orthorhombic Ge1 Hg1 Li2 S2 Se2 (#42); GLLB-SC; calculated smallest direct gap 2.314 eV